DFT results

Compound & Space group & Case & Method & Remark & Conduction band minimum below the vacuum level [eV] & experiment \\
\hline
tetragonal rutile tin(IV) oxide(100) slab & - & 12.1 Å slab & hybrid DFT (HSE06) & - & 6.4 & SnO2 (P42/mnm): electron affinity = 4.8 eV \\
Sr$_2$H$_3$I(11$\bar{2}$0) slab & P$\bar{3}$m1 & 10.6 Å slab & DFT (PBE) & - & 1.3 & - \\
NaI & Fm-3m & (110) surface, 11.3 Å film & vdW-DF-cx & - & 2.5 & NaI (Fm-3m): electron affinity = 1.5 eV \\
GeP & - & sheet & hybrid DFT (HSE06) & - & 3.7 & - \\
wurtzite cadmium(II) telluride(10$\bar{1}$0) slab & P6$_3$mc & 4.0 Å slab & DFT (PBE) & - & 3.7 & CdTe (F-43m): electron affinity = 4.28 eV (p-type) \\
AgCuBr$_2$(11$\bar{2}$0) slab & R3m & 8.4 Å slab & HSEsol & - & 4.0 & - \\
SnSiO$_4$(110) slab & C222$_1$ & 10.2 Å slab & HSE06@PBE & - & 5.5 & - \\
AlGa5Se3S3 & - & neutral Se-on-Ga antisite (next to 1 Al, 2 S and 1 Se) in a sheet, 36-atom cell & DFT-LDA & doubtful & 5.6 & - \\
trigonal Te & P3121 & (0001) surface, 6.0 Å film & DFT (PBE) & - & 5.2 & Te (hexagonal, P3121): electron affinity = 4.44 eV \\
Bi$_2$InSbS$_6$ & Cm & ultrathin sheet, 1-layer-thick film & PBE+D3 & - & 5.3 & - \\
InAl$_2$Sb$_3$(11$\bar{2}$0) slab & P3m1 & 8.9 Å slab & PBE+D3 & - & 4.0 & - \\
In2TeS & Pmn21 & (100) surface, 6.3 Å film & DFT (PBEsol) & - & 4.8 & - \\
HfSSe & P3m1 & ultrathin sheet, 5 monolayers & DFT (PBE) & - & 5.1 & - \\
InGaAlAs$_3$ & - & (010)-oriented film, ~10 Å slab cut parallel to the {100} planes of the tetragonal parent structure & PW91 & - & 4.2 & - \\
rock salt strontium monoxide(001) slab & - & 15.6 Å slab & DFT (PBE) & - & 1.1 & SrO (Fm-3m): electron affinity = 1 eV \\
Al$_5$P$_3$As$_2$(11$\bar{2}$0) slab & R3m & 5.9 Å slab & DFT (PBEsol) & - & 5.2 & - \\